First-principles data

BiMg5Rh6 (C2/m), point defect Mg_Rh (q = 0) (8-fold site), 36 atoms per supercell, pure elements as reference | DFT-PBEsol | ΔEf: 0.43 eV